DFT results

crystal & system & method & Seebeck coefficient at 600 K (doping 1e+18 per cm³) [μV/K] & Seebeck coefficient at 600 K (doping 1e+19 per cm³) [μV/K] & Seebeck coefficient at 600 K (doping 1e+20 per cm³) [μV/K] & Seebeck coefficient at 600 K (doping 1e+21 per cm³) [μV/K] \\
\hline
B1 CaSe & holes & HSE06+SOC & 572 & 374 & 187 & 65 \\